Relaxed structures from a DFT study of these cases:
- N on Si's site with added H near the interface of Si4O5N2 on Si(001)
- N on Si's site near the interface of Si4O5N2 on Si(001)

They can include metastable forms and reference structures, such as a clean host or a free molecule. Learned potentials proposed many of the starting structures, and made any amorphous part.

A periodic cell (H7N23O54Si153, charge +1, net moment 1 μB), relaxed in r2SCAN:
237
Lattice="11.5491 0 0 0 11.5491 0 -0.5436 -0.5228 28.8671" pbc="T T T"
O 10.895 7.29 0.147
O 0.382 11.338 0.296
O 3.292 11.31 0.316
Si 10.287 11.413 0.487
Si 2.189 3.55 0.645
Si 9.287 3.842 0.573
O 5.151 6.014 0.593
Si 4.567 7.523 0.645
Si 4.935 11.238 0.617
Si 5.19 3.277 0.817
Si 9.45 7.436 0.987
Si 2.265 7.573 1.008
Si 1.834 11.338 1.113
Si 9.545 1.779 1.809
O 5.539 8.062 1.838
Si 9.531 9.568 1.949
Si 5.459 5.223 2.039
Si 1.778 5.512 2.019
Si 5.468 1.446 2.128
Si 1.824 1.814 2.225
Si 9.353 5.512 2.232
Si 5.516 9.652 2.285
Si 1.802 9.408 2.373
Si 7.564 1.704 3.265
Si 11.338 1.842 3.409
Si 11.384 5.542 3.424
Si 7.368 5.588 3.429
Si 7.598 9.636 3.389
Si 3.632 5.54 3.507
Si 11.318 9.438 3.505
Si 3.681 1.706 3.63
Si 3.67 9.549 3.739
Si 7.469 3.628 4.746
Si 7.472 7.595 4.71
Si 7.559 -0.085 4.823
Si 11.333 7.481 4.807
Si 11.34 11.428 4.783
Si 3.678 3.664 4.922
Si 11.355 3.685 4.859
Si 3.675 7.494 4.874
Si 3.621 11.429 5.056
Si 9.385 7.51 6.134
Si 5.616 3.64 6.239
Si 1.72 3.661 6.242
Si 9.391 3.678 6.169
Si 1.71 7.514 6.186
Si 5.613 7.532 6.191
Si 5.635 11.4 6.235
Si 9.453 11.42 6.198
Si 1.643 11.414 6.258
Si 9.391 5.611 7.543
Si 9.419 9.449 7.512
Si 1.681 9.452 7.54
Si 5.595 1.729 7.628
Si 1.694 1.758 7.623
Si 9.425 1.77 7.579
Si 1.716 5.61 7.58
Si 5.619 5.605 7.566
Si 5.589 9.451 7.566
Si 3.663 5.613 8.927
Si 11.325 5.615 8.929
Si 7.516 9.444 8.919
Si 3.615 9.466 8.883
Si 11.329 9.457 8.91
Si 3.635 1.714 8.955
Si 7.519 1.726 8.973
Si 11.332 1.753 8.969
Si 7.508 5.608 8.96
Si 3.652 3.659 10.273
Si 7.495 3.667 10.293
Si 11.34 3.678 10.292
Si 7.506 7.547 10.313
Si 3.618 7.573 10.276
Si 11.341 7.564 10.288
Si 3.602 11.33 10.324
Si 7.516 11.333 10.332
Si 11.338 11.356 10.321
Si 5.547 -0.186 11.645
Si 1.726 3.633 11.636
Si 9.418 3.628 11.632
Si 5.566 3.69 11.644
Si 5.54 7.643 11.628
Si 1.7 7.534 11.684
Si 9.445 7.571 11.669
Si 1.686 11.294 11.741
Si 9.445 11.317 11.719
Si 9.469 5.584 12.895
Si 5.486 5.693 12.895
Si 1.716 1.719 13.039
Si 5.572 1.737 12.985
Si 9.399 1.718 13.029
Si 1.698 5.558 12.98
Si 5.58 9.524 13.107
Si 1.676 9.374 13.196
Si 9.441 9.423 13.168
Si 7.486 5.809 14.055
Si -0.221 5.291 14.271
Si 3.602 5.678 14.338
Si -0.226 1.615 14.379
Si 3.677 1.778 14.368
Si 7.463 1.752 14.387
Si 3.67 9.478 14.499
Si 7.506 9.648 14.522
Si -0.253 9.214 14.667
Si 7.311 3.895 15.295
Si 7.587 7.588 15.597
Si 3.673 3.742 15.704
Si -0.218 -0.269 15.828
Si 3.739 -0.081 15.812
Si 11.193 3.476 15.783
Si 3.537 7.529 15.832
N 11.235 7.854 15.859
Si 7.616 0.028 16.054
Si 9.071 3.964 16.728
Si 9.709 7.273 16.678
Si 1.206 7.415 16.716
Si 5.614 4.483 16.824
Si 1.711 3.407 16.948
Si 5.724 6.854 16.942
Si 1.736 0.097 17.028
H 1.724 1.727 16.972
H 1.021 5.979 17.083
N 9.463 5.57 17.25
Si 5.593 0.023 17.31
Si 9.674 0.025 17.492
O 8.337 2.938 17.84
O 1.231 8.303 18.086
O 5.376 10.168 18.19
N 5.666 1.414 18.423
O 6.026 4.019 18.378
N 9.853 7.722 18.364
O 10.248 1.191 18.532
O 1.988 3.657 18.525
O 6.261 7.015 18.483
O 9.456 10.31 18.479
Si 6.92 2.679 18.626
Si 9.736 6.081 18.852
Si 1.856 0.025 19.408
O 11.125 5.454 19.401
Si 9.403 8.988 19.408
O 3.377 8.741 19.468
Si 4.425 9.984 19.518
N 3.575 -0.042 19.59
Si 1.758 8.515 19.601
Si 4.564 1.374 19.8
Si 7.144 7.089 19.85
Si 10.86 1.381 20.045
N 1.046 1.538 19.964
N 8.51 5.961 20.024
N 7.811 8.689 19.978
O 7.426 2.342 20.111
Si 1.941 3.071 20.062
N 1.191 10.104 20.1
O 1.327 7.17 20.484
N 3.498 2.562 20.593
Si 0.443 5.763 20.739
O 10.382 9.085 20.75
O 7.557 -0.283 20.796
O 5.406 9.713 20.771
O 10.579 0.06 20.92
O 10.168 2.571 20.895
O 1.357 4.375 20.915
H 6.159 6.839 20.9
Si 7.013 9.759 21.044
Si 7.068 1.206 21.239
Si -0.121 10.266 21.206
N 5.386 1.191 21.344
Si 9.031 5.69 21.656
N 10.767 5.925 21.972
H 2.925 0.536 22.079
Si 3.901 1.63 22.092
O 8.632 4.208 22.171
Si 9.263 2.726 22.261
O 8.019 1.687 22.45
O 8.107 6.743 22.47
O 7.301 9.286 22.574
O 0.501 10.422 22.695
O 5.642 7.43 23.341
Si 7.228 7.826 23.286
O 10.18 2.492 23.56
O 3.962 2.058 23.658
H 1.21 4.697 23.733
Si 10.962 6.186 23.682
O 10.814 7.767 24.051
Si 0.996 10.924 24.187
H 7.061 4.392 24.3
N 0.851 5.467 24.283
O 3.227 8.099 24.316
O 2.509 -0.044 24.359
O 9.634 5.557 24.395
O 0.055 0.598 24.651
Si 4.707 7.511 24.666
Si 3.581 1.047 24.925
Si 10.466 1.699 24.943
N 7.839 7.753 24.884
N 7.107 4.954 25.139
N 0.878 9.505 25.127
O 4.598 6.022 25.342
Si 8.384 6.088 25.287
Si 10.905 8.77 25.334
O 4.907 0.266 25.421
O 9.788 9.931 25.413
Si 2.198 8.511 25.526
O 9.183 0.933 25.57
N 5.379 8.61 25.807
Si 1.34 5.554 25.945
O 10.949 2.814 25.991
Si 7.061 8.83 26.011
N 7.266 10.553 26.009
O 3.022 1.957 26.136
Si 5.729 5.141 26.142
O 1.798 7.084 26.186
Si 8.891 11.027 26.225
O 2.471 4.476 26.375
O 2.965 9.376 26.643
Si 5.927 -0.087 26.653
O 10.871 7.925 26.706
N 5.093 3.673 26.781
N 8.869 6.151 26.911
Si 3.396 3.297 27.008
N 0.003 5.267 26.999
Si 4.457 9.088 27.164
O 6.481 1.294 27.298
Si -0.405 3.635 27.36
O 6.288 6.03 27.392
Si 10.452 6.519 27.409
O 7.463 8.374 27.524
O 9.223 11.029 27.818
Si 6.076 2.753 27.917
Si 7.624 6.787 27.92
N 5.099 10.526 27.878
O 0.722 2.832 28.184
O 4.373 7.874 28.211
O 9.904 3.634 28.366
O 7.439 3.439 28.455
H 1.199 7.292 28.52
N 3.185 2.992 28.724

A periodic cell (H7N23O54Si153, charge +1, net moment 1 μB), relaxed in r2SCAN:
237
Lattice="11.5491 0 0 0 11.5491 0 -0.5436 -0.5228 28.8671" pbc="T T T"
O 10.904 7.297 0.134
O 3.306 11.338 0.329
O 0.4 11.366 0.31
Si 10.304 11.426 0.503
Si 9.295 3.85 0.555
O 5.155 6.042 0.598
Si 4.948 11.265 0.625
Si 2.192 3.577 0.66
Si 4.577 7.553 0.658
Si 5.186 3.298 0.821
Si 9.467 7.458 0.984
Si 2.278 7.609 1.023
Si 1.85 11.369 1.129
Si 9.563 1.802 1.812
O 5.554 8.09 1.849
Si 5.475 5.248 2.038
Si 1.801 5.545 2.03
Si 9.557 9.587 1.962
Si 5.486 1.475 2.137
Si 1.846 1.845 2.244
Si 9.386 5.528 2.215
Si 5.539 9.682 2.292
Si 1.828 9.444 2.393
Si 7.585 1.739 3.269
Si 11.356 1.876 3.415
Si 7.399 5.618 3.413
Si 11.407 5.576 3.425
Si 7.621 9.672 3.398
Si 3.659 5.577 3.515
Si 11.343 9.473 3.52
Si 3.706 1.742 3.644
Si 3.7 9.591 3.757
Si 7.503 3.671 4.742
Si 7.505 7.624 4.705
Si 11.366 -0.08 4.793
Si 7.584 -0.044 4.834
Si 11.362 7.514 4.812
Si 3.713 3.704 4.932
Si 11.386 3.723 4.861
Si 3.709 7.531 4.882
Si 3.655 -0.076 5.079
Si 9.415 7.551 6.134
Si 9.481 -0.081 6.207
Si 1.752 3.705 6.245
Si 5.66 3.697 6.239
Si 9.425 3.726 6.166
Si 1.742 7.552 6.189
Si 5.652 7.575 6.194
Si 1.671 -0.089 6.269
Si 5.67 -0.089 6.265
Si 9.431 5.654 7.544
Si 1.714 9.491 7.54
Si 9.455 9.492 7.511
Si 1.73 1.81 7.631
Si 9.463 1.827 7.582
Si 1.753 5.652 7.587
Si 5.661 5.654 7.577
Si 5.632 9.494 7.572
Si 5.649 1.81 7.65
Si 3.701 5.668 8.933
Si 11.362 5.666 8.935
Si 3.652 9.513 8.878
Si 7.563 9.492 8.924
Si 11.364 9.504 8.909
Si 3.678 1.806 8.957
Si 7.581 1.8 9.002
Si 11.366 1.816 8.975
Si 7.558 5.657 8.966
Si 7.584 -0.164 10.332
Si -0.164 -0.137 10.306
Si 3.685 -0.144 10.275
Si -0.182 3.74 10.311
Si 3.661 3.741 10.312
Si 7.556 3.744 10.338
Si -0.163 7.614 10.293
Si 3.66 7.623 10.281
Si 7.568 7.591 10.317
Si 5.611 -0.158 11.629
Si 5.599 3.72 11.649
Si 5.6 7.668 11.612
Si 9.509 -0.194 11.727
Si 1.779 -0.118 11.655
Si 9.482 3.714 11.703
Si 1.72 3.754 11.695
Si 1.74 7.624 11.694
Si 9.503 7.623 11.688
Si 5.498 5.722 12.881
Si 1.751 1.801 13.029
Si 5.589 1.751 12.975
Si 9.425 1.758 13.033
Si 9.53 5.689 13
Si 1.676 5.692 13.078
Si 5.709 9.539 13.08
Si 1.857 9.553 13.076
Si 9.586 9.455 13.19
Si 7.486 5.784 14.057
Si 3.633 5.72 14.347
Si -0.198 1.707 14.361
Si 7.473 1.715 14.373
Si 3.698 1.828 14.366
Si 3.803 9.522 14.445
Si 7.626 9.632 14.526
Si -0.215 5.507 14.559
Si 0.042 9.468 14.584
Si 7.285 3.851 15.27
Si 7.557 7.551 15.588
Si 3.636 3.784 15.701
Si -0.187 -0.133 15.813
Si 3.751 -0.063 15.766
Si 11.199 3.491 15.834
Si 3.546 7.585 15.799
Si 7.619 -0.012 16.062
N -0.217 6.657 16.1
Si 1.102 8.032 16.316
Si 8.99 3.775 16.751
Si 5.596 4.457 16.804
H 0.049 5.975 16.825
Si 9.541 6.954 16.767
Si 1.775 -0.223 16.984
H 1.802 1.735 16.986
Si 1.732 3.282 16.985
Si 5.693 6.831 16.958
Si 5.558 -0.026 17.287
N 9.203 5.351 17.403
Si 9.662 -0.051 17.47
O 8.233 2.696 17.78
O 1.046 8.126 17.962
O 5.313 10.101 18.128
O 6.01 3.956 18.342
N 5.601 1.332 18.438
N 9.769 7.553 18.374
O 9.51 10.164 18.389
O 6.211 6.948 18.51
O 10.181 1.092 18.552
Si 6.837 2.583 18.624
O 1.969 3.683 18.554
Si 9.612 5.926 18.944
Si 1.808 -0.061 19.331
O 3.275 8.664 19.309
O 11.03 5.307 19.414
Si 9.376 8.888 19.376
Si 4.349 9.892 19.445
Si 1.65 8.424 19.454
N 3.519 -0.133 19.591
Si 4.501 1.277 19.811
N 1.006 1.466 19.911
Si 7.082 7.046 19.882
N 7.777 8.639 19.948
Si 10.825 1.298 20.046
Si 1.899 3.011 20.047
N 1.118 10.008 20.008
O 7.34 2.322 20.128
N 8.412 5.894 20.117
O 1.243 7.085 20.369
N 3.45 2.488 20.589
O 7.482 -0.328 20.738
Si 0.386 5.679 20.72
O 10.349 8.997 20.721
O 5.345 9.599 20.69
O 10.556 -0.024 20.928
O 10.123 2.489 20.895
O 1.299 4.299 20.934
H 6.093 6.853 20.94
Si 6.949 9.71 20.993
Si 7.009 1.154 21.232
Si -0.139 10.177 21.172
N 5.328 1.106 21.358
Si 8.979 5.637 21.727
N 10.729 5.887 21.975
H 2.863 0.493 22.095
Si 3.847 1.578 22.095
O 8.599 4.143 22.212
Si 9.224 2.656 22.264
O 7.984 1.608 22.437
O 8.062 6.7 22.528
O 7.246 9.256 22.531
O 0.535 10.347 22.646
Si 7.189 7.821 23.295
O 5.607 7.424 23.359
O 10.143 2.454 23.564
O 3.921 2.037 23.652
H 1.234 4.74 23.71
Si 10.946 6.183 23.678
O 10.782 7.768 24.026
Si 0.997 10.882 24.145
H 7.04 4.4 24.312
N 0.841 5.479 24.279
O 3.208 8.103 24.333
O 2.502 -0.074 24.371
O 9.622 5.559 24.406
O 0.036 0.551 24.575
Si 4.685 7.52 24.688
Si 3.564 1.032 24.93
Si 10.483 1.669 24.934
N 7.815 7.769 24.889
N 7.087 4.97 25.146
N 0.863 9.486 25.116
Si 8.366 6.101 25.289
Si 10.887 8.76 25.318
O 4.905 0.272 25.421
O 4.578 6.037 25.374
O 9.774 9.922 25.419
Si 2.18 8.506 25.545
O 9.211 0.93 25.61
N 5.362 8.632 25.815
Si 1.332 5.551 25.942
O 11.03 2.775 25.965
Si 7.045 8.845 26.019
N 7.264 10.567 26.019
O 3.017 1.946 26.145
Si 5.717 5.154 26.158
O 1.797 7.075 26.207
Si 8.894 11.022 26.244
O 2.456 4.463 26.365
Si 5.926 -0.069 26.655
O 10.869 7.906 26.683
O 2.942 9.38 26.66
N 5.084 3.681 26.785
N 8.855 6.162 26.913
Si 3.389 3.296 27.007
N -0.011 5.253 26.985
Si 4.442 9.114 27.172
O 6.483 1.312 27.298
Si -0.401 3.614 27.336
O 6.282 6.042 27.406
Si 10.444 6.509 27.398
O 7.451 8.388 27.531
O 9.227 11.009 27.836
Si 6.067 2.766 27.924
Si 7.618 6.802 27.928
N 5.091 10.551 27.88
O 0.705 2.846 28.218
O 4.38 7.904 28.225
O 9.862 3.588 28.282
O 7.412 3.464 28.488
H 1.202 7.33 28.539
N 3.18 3.009 28.727

A periodic cell (H7N23O54Si153, charge +1, net moment 1 μB), relaxed in r2SCAN:
237
Lattice="11.5491 0 0 0 11.5491 0 -0.5436 -0.5228 28.8671" pbc="T T T"
O 10.904 7.292 0.125
O 3.305 11.341 0.332
O 0.4 11.371 0.312
Si 9.296 3.849 0.548
Si 10.304 11.427 0.504
O 5.157 6.042 0.602
Si 4.947 11.262 0.632
Si 2.191 3.584 0.67
Si 4.576 7.552 0.66
Si 5.184 3.302 0.826
Si 9.468 7.456 0.977
Si 2.277 7.61 1.024
Si 1.85 11.373 1.131
Si 9.563 1.805 1.811
O 5.55 8.089 1.853
Si 5.476 5.25 2.043
Si 1.8 5.55 2.038
Si 9.556 9.586 1.958
Si 5.484 1.476 2.139
Si 1.845 1.849 2.248
Si 9.389 5.528 2.21
Si 5.535 9.681 2.298
Si 1.826 9.446 2.393
Si 7.584 1.744 3.268
Si 11.354 1.882 3.416
Si 7.402 5.622 3.411
Si 11.404 5.58 3.429
Si 7.62 9.674 3.397
Si 3.66 5.58 3.52
Si 11.341 9.476 3.519
Si 3.706 1.746 3.648
Si 3.696 9.593 3.759
Si 7.503 3.676 4.741
Si 7.504 7.628 4.704
Si 11.363 -0.076 4.79
Si 7.581 -0.04 4.831
Si 11.358 7.519 4.814
Si 3.712 3.709 4.938
Si 11.383 3.727 4.865
Si 3.705 7.535 4.886
Si 3.65 -0.074 5.078
Si 9.411 7.558 6.137
Si 9.479 -0.076 6.203
Si 1.749 3.711 6.249
Si 5.663 3.704 6.242
Si 9.42 3.731 6.171
Si 1.737 7.557 6.191
Si 5.651 7.581 6.194
Si 1.666 -0.083 6.267
Si 5.665 -0.084 6.261
Si 9.425 5.662 7.548
Si 1.708 9.498 7.539
Si 9.451 9.502 7.511
Si 1.725 1.813 7.632
Si 5.647 1.814 7.647
Si 9.458 1.828 7.582
Si 1.748 5.659 7.591
Si 5.661 5.663 7.58
Si 5.629 9.502 7.569
Si 3.699 5.679 8.933
Si 11.355 5.675 8.938
Si 3.647 9.522 8.873
Si 7.558 9.505 8.922
Si 11.359 9.509 8.91
Si 3.676 1.819 8.954
Si 7.575 1.794 9.003
Si 11.36 1.819 8.974
Si 7.554 5.673 8.974
Si -0.17 -0.132 10.309
Si 3.69 -0.132 10.266
Si -0.195 3.743 10.307
Si 7.543 3.742 10.322
Si 3.649 3.752 10.313
Si -0.169 7.623 10.298
Si 3.656 7.636 10.279
Si 7.57 7.618 10.321
Si 7.579 -0.164 10.351
Si 5.597 -0.156 11.646
Si 1.785 -0.105 11.638
Si 5.592 3.73 11.64
Si 5.598 7.701 11.608
Si 9.512 -0.206 11.746
Si 9.459 3.715 11.686
Si 1.702 3.776 11.696
Si 1.738 7.63 11.693
Si 9.501 7.646 11.701
Si 5.513 5.744 12.848
Si 1.742 1.812 13.012
Si 5.573 1.769 12.978
Si 9.4 1.766 13.025
Si 9.51 5.685 12.966
Si 1.648 5.704 13.09
Si 5.706 9.547 13.117
Si 1.876 9.571 13.055
Si 9.619 9.46 13.243
Si 7.478 5.814 14.055
Si -0.205 1.662 14.338
Si 3.652 5.732 14.295
Si 7.456 1.709 14.38
Si 3.67 1.792 14.369
Si 3.779 9.505 14.473
Si 11.271 5.604 14.568
Si 0.115 9.494 14.597
Si 7.634 9.62 14.557
Si 7.217 3.861 15.227
Si 10.966 3.509 15.64
Si 3.681 3.797 15.636
Si 7.579 7.543 15.635
Si -0.165 -0.123 15.841
Si 3.731 -0.074 15.787
Si 3.502 7.536 15.803
N 11.181 6.745 15.941
Si 7.618 -0.01 16.08
Si 0.977 7.877 16.25
Si 8.885 3.782 16.741
Si 9.608 6.911 16.739
H 0.475 3.722 16.838
Si 5.587 4.486 16.803
Si 1.771 0.286 17.017
H 1.832 1.782 17.003
Si 5.682 6.849 16.956
Si 2.01 4.346 17.213
Si 5.548 -0.02 17.294
N 9.175 5.324 17.402
Si 9.67 -0.046 17.485
O 8.189 2.669 17.765
O 1.038 8.276 17.849
O 5.292 10.102 18.117
O 5.985 3.949 18.332
N 9.804 7.524 18.364
O 9.528 10.152 18.377
N 5.58 1.324 18.462
O 6.182 6.944 18.517
O 10.194 1.097 18.57
Si 6.806 2.575 18.633
O 2.243 3.593 18.614
Si 9.612 5.903 18.928
Si 1.808 -0.022 19.34
O 3.251 8.671 19.273
O 11.012 5.246 19.414
Si 1.617 8.458 19.372
Si 9.396 8.863 19.353
Si 4.337 9.884 19.439
N 3.514 -0.142 19.62
Si 4.507 1.254 19.855
Si 7.084 7.04 19.87
N 7.79 8.628 19.923
N 1.012 1.502 19.965
N 1.098 10.036 19.959
Si 10.831 1.317 20.068
O 7.324 2.325 20.134
Si 1.949 3.001 20.117
N 8.411 5.886 20.107
O 1.202 7.098 20.262
O 7.501 -0.337 20.712
N 3.475 2.455 20.68
Si 0.374 5.689 20.689
O 10.357 9 20.708
O 5.353 9.58 20.665
O 10.562 -0.01 20.945
O 10.119 2.506 20.905
O 1.324 4.33 20.913
H 6.108 6.857 20.942
Si 6.961 9.7 20.966
Si 7.027 1.137 21.231
Si -0.135 10.182 21.154
N 5.354 1.059 21.389
Si 8.978 5.64 21.715
N 10.732 5.894 21.96
H 2.925 0.419 22.148
Si 3.883 1.526 22.148
O 8.593 4.15 22.217
Si 9.223 2.666 22.274
O 8 1.598 22.435
O 8.066 6.703 22.523
O 7.25 9.254 22.508
O 0.564 10.332 22.624
Si 7.191 7.825 23.284
O 5.608 7.43 23.355
O 10.137 2.473 23.577
O 3.937 2.017 23.693
H 1.257 4.768 23.69
Si 10.947 6.187 23.666
O 10.776 7.772 24.013
Si 0.996 10.871 24.131
H 7.033 4.409 24.298
N 0.841 5.484 24.272
O 3.209 8.101 24.333
O 2.492 -0.08 24.398
O 9.625 5.561 24.398
O 0.02 0.537 24.537
Si 4.687 7.52 24.686
Si 10.487 1.663 24.931
N 7.816 7.772 24.881
Si 3.558 1.016 24.963
N 7.087 4.968 25.138
N 0.861 9.479 25.108
Si 8.366 6.101 25.278
Si 10.885 8.755 25.31
O 4.898 0.251 25.445
O 4.579 6.034 25.367
O 9.774 9.919 25.421
Si 2.18 8.503 25.544
O 9.215 0.928 25.612
N 5.363 8.629 25.816
Si 1.331 5.547 25.935
O 11.057 2.75 25.969
Si 7.046 8.843 26.016
N 7.266 10.565 26.024
O 3.014 1.934 26.175
Si 5.717 5.151 26.153
O 1.8 7.07 26.207
Si 8.896 11.02 26.246
O 2.455 4.457 26.358
Si 5.929 -0.076 26.67
O 10.87 7.897 26.672
O 2.942 9.377 26.661
N 5.082 3.679 26.785
N 8.853 6.158 26.904
Si 3.387 3.297 27.014
N -0.014 5.245 26.975
Si 4.442 9.109 27.174
O 6.482 1.309 27.309
Si -0.398 3.606 27.332
O 6.281 6.038 27.402
Si 10.443 6.502 27.389
O 7.454 8.383 27.527
O 9.229 11.009 27.837
Si 6.063 2.766 27.927
Si 7.618 6.797 27.922
N 5.095 10.541 27.892
O 0.701 2.852 28.233
O 4.379 7.898 28.225
O 9.853 3.578 28.262
O 7.407 3.467 28.492
H 1.201 7.325 28.539
N 3.178 3.021 28.735

A periodic cell (H7N23O54Si153, charge -1, net moment 1 μB), relaxed in r2SCAN:
237
Lattice="11.5491 0 0 0 11.5491 0 -0.5436 -0.5228 28.8671" pbc="T T T"
O 10.9 7.287 0.134
O 3.296 11.324 0.318
O 0.388 11.354 0.303
Si 10.291 11.421 0.503
Si 2.197 3.566 0.647
Si 9.296 3.843 0.559
O 5.155 6.032 0.594
Si 4.94 11.253 0.623
Si 4.573 7.542 0.651
Si 5.193 3.291 0.816
Si 9.458 7.447 0.982
Si 2.271 7.597 1.016
Si 1.841 11.357 1.123
Si 9.551 1.793 1.817
O 5.548 8.083 1.839
Si 5.466 5.239 2.042
Si 1.789 5.532 2.022
Si 9.538 9.578 1.962
Si 5.474 1.465 2.133
Si 1.834 1.835 2.233
Si 9.366 5.52 2.22
Si 5.523 9.672 2.297
Si 1.812 9.43 2.387
Si 7.568 1.726 3.279
Si 11.346 1.864 3.416
Si 7.382 5.606 3.428
Si 11.392 5.564 3.426
Si 7.602 9.661 3.411
Si 3.641 5.562 3.513
Si 11.327 9.459 3.519
Si 3.689 1.73 3.642
Si 3.679 9.573 3.756
Si 7.482 7.611 4.724
Si 7.479 3.655 4.759
Si 11.341 7.5 4.818
Si 11.346 11.454 4.795
Si 7.56 -0.055 4.85
Si 3.687 3.692 4.933
Si 11.366 3.71 4.867
Si 3.685 7.515 4.888
Si 3.627 11.456 5.074
Si 9.464 -0.095 6.218
Si 9.405 3.71 6.181
Si 1.718 7.535 6.2
Si 9.396 7.538 6.151
Si 5.622 7.558 6.21
Si 1.648 -0.109 6.275
Si 5.63 -0.105 6.274
Si 1.73 3.689 6.256
Si 5.624 3.68 6.252
Si 9.433 9.482 7.529
Si 1.698 1.788 7.64
Si 9.443 1.81 7.599
Si 1.725 5.635 7.603
Si 5.629 5.635 7.594
Si 9.408 5.638 7.562
Si 1.685 9.473 7.553
Si 5.593 9.48 7.588
Si 5.59 1.792 7.663
Si 3.613 9.49 8.905
Si 7.528 9.486 8.931
Si 11.341 9.483 8.935
Si 3.62 1.782 8.999
Si 7.533 1.775 8.983
Si 11.348 1.792 9.004
Si 3.667 5.647 8.959
Si 7.528 5.643 8.981
Si 11.337 5.647 8.96
Si -0.185 -0.162 10.341
Si 3.626 -0.178 10.323
Si 7.551 -0.165 10.336
Si 7.51 3.703 10.32
Si 11.345 3.719 10.34
Si -0.192 7.593 10.324
Si 3.615 7.599 10.314
Si 7.545 7.59 10.325
Si 3.592 3.728 10.354
Si 5.577 -0.157 11.638
Si 5.557 3.697 11.642
Si 5.574 7.67 11.617
Si 1.733 -0.184 11.744
Si 9.425 3.653 11.679
Si 1.701 7.585 11.749
Si 9.465 7.61 11.71
Si 9.469 11.31 11.734
Si 1.663 3.777 11.789
Si 5.442 5.704 12.85
Si 9.457 5.618 12.938
Si 9.424 1.712 13.037
Si 5.546 1.751 13
Si 1.719 1.778 13.062
Si 5.691 9.547 13.089
Si 1.534 5.722 13.223
Si 9.626 9.44 13.222
Si 1.76 9.466 13.193
Si 7.427 5.746 14.017
Si 3.621 5.737 14.343
Si -0.209 1.633 14.405
Si 7.461 1.679 14.361
Si 3.661 1.835 14.419
Si 3.793 9.516 14.462
Si 7.631 9.594 14.508
Si 11.054 5.598 14.68
Si -0.012 9.104 14.764
Si 7.298 3.812 15.255
Si 7.611 7.502 15.556
Si 3.623 3.827 15.726
Si 3.751 -0.076 15.794
Si 11.222 3.473 15.826
Si 3.858 7.583 15.821
Si -0.13 11.247 15.763
Si 7.654 -0.048 16.044
Si 9.64 6.816 16.519
Si 1.633 7.504 16.601
Si 9.037 3.711 16.717
Si 5.631 4.439 16.786
Si 5.849 6.788 16.908
Si 1.761 0.18 17.013
H 1.762 1.676 17.012
Si 1.654 4.179 16.992
N 1.364 5.888 17.191
Si 5.597 -0.045 17.269
Si 9.753 -0.058 17.41
N 9.231 5.285 17.37
O 8.259 2.64 17.752
H 0.689 5.959 17.951
O 1.315 8.37 17.978
O 5.354 10.091 18.135
N 9.899 7.518 18.201
O 6.041 3.937 18.335
O 9.614 10.167 18.344
N 5.65 1.313 18.431
O 10.253 1.082 18.523
O 1.97 3.606 18.508
O 6.254 6.957 18.496
Si 6.875 2.57 18.6
Si 9.673 5.94 18.845
Si 9.5 8.84 19.238
Si 1.863 -0.046 19.35
O 11.064 5.315 19.425
Si 1.78 8.462 19.525
O 3.411 8.646 19.497
Si 4.443 9.905 19.486
N 3.58 -0.137 19.609
Si 4.548 1.282 19.787
Si 7.162 7.086 19.823
N 7.892 8.661 19.861
Si 10.867 1.276 20.024
N 1.045 1.461 19.975
Si 1.926 3.006 20.008
O 7.376 2.342 20.117
N 8.501 5.954 20.068
N 1.221 10.03 20.073
O 1.3 7.09 20.373
N 3.489 2.493 20.565
O 10.447 8.947 20.624
O 7.585 -0.293 20.734
Si 0.437 5.689 20.715
O 5.485 9.647 20.701
O 10.575 -0.054 20.896
O 10.153 2.461 20.881
O 1.348 4.309 20.916
H 6.207 6.926 20.919
Si 7.096 9.725 20.937
Si -0.105 10.157 21.139
Si 7.052 1.173 21.213
N 5.374 1.117 21.347
Si 9.037 5.655 21.669
N 10.777 5.897 21.973
H 2.905 0.491 22.083
Si 3.883 1.581 22.062
Si 9.257 2.663 22.235
O 8.66 4.16 22.161
O 8.001 1.642 22.439
O 8.108 6.666 22.533
O 7.384 9.24 22.479
O 0.496 10.327 22.66
O 5.65 7.471 23.333
Si 7.248 7.823 23.255
O 3.944 2.032 23.634
O 10.162 2.462 23.554
H 1.3 4.78 23.687
Si 10.97 6.175 23.67
O 10.797 7.758 24.038
Si 0.993 10.878 24.13
H 7.066 4.404 24.286
N 0.864 5.473 24.28
O 3.23 8.098 24.319
O 2.499 -0.073 24.354
O 9.66 5.544 24.419
O 0.042 0.55 24.589
Si 4.718 7.526 24.657
Si 3.571 1.03 24.901
Si 10.484 1.671 24.921
N 7.84 7.764 24.871
N 7.115 4.957 25.131
N 0.879 9.483 25.116
O 4.612 6.032 25.326
Si 8.391 6.096 25.271
Si 10.905 8.755 25.321
O 4.9 0.256 25.414
O 9.789 9.917 25.43
Si 2.2 8.502 25.53
O 9.21 0.925 25.592
N 5.381 8.621 25.807
Si 1.346 5.549 25.939
O 11.007 2.776 25.968
Si 7.064 8.836 26
N 7.27 10.56 26.007
O 3.03 1.948 26.122
Si 5.737 5.146 26.132
O 1.819 7.074 26.201
Si 8.899 11.021 26.237
O 2.476 4.468 26.364
Si 5.925 -0.082 26.645
O 2.964 9.374 26.645
O 10.886 7.905 26.692
N 5.097 3.679 26.771
N 8.867 6.157 26.902
Si 3.402 3.29 26.995
N 0.002 5.252 26.982
Si 4.459 9.098 27.165
O 6.477 1.302 27.286
Si -0.396 3.614 27.336
O 6.292 6.035 27.384
Si 10.454 6.506 27.397
O 7.466 8.38 27.514
O 9.22 11.018 27.832
Si 6.075 2.76 27.914
Si 7.627 6.794 27.914
N 5.099 10.537 27.877
O 0.723 2.836 28.192
O 4.384 7.884 28.212
O 9.889 3.601 28.312
O 7.434 3.447 28.456
H 1.2 7.319 28.53
N 3.189 2.999 28.714
